Calculated properties

When P21/m TaSe3(001) on P-3m1 CaZn2As2(0001), fit 2 is calculated with r2SCAN+rVV10 with HSE06 band edges (remark: this method failed a lab check: a barrier's change between two metals on one substrate), the n-type barrier height is 1.40 eV and the p-type barrier height is -0.191 eV.